Compound, Space group, Method, Remark, Enthalpy of formation [eV per atom]
calcium magnesium germanide (CaMgGe), "F-43m, no. 216", WC, doubtful: it includes the strain energy of another functional's geometry, -0.6
TiZrGe2Si2, "C2, no. 5", PET-MAD-S 1.6 (machine-learned potential), -, -0.5
cesium rubidium hafnium fluoride (CsRbHfF6), "P3m1, no. 156", PET-MAD-S 1.6 (machine-learned potential), -, -3.7
Hg2ZnTeS2, Imm2, DFT-PBE, -, -0.3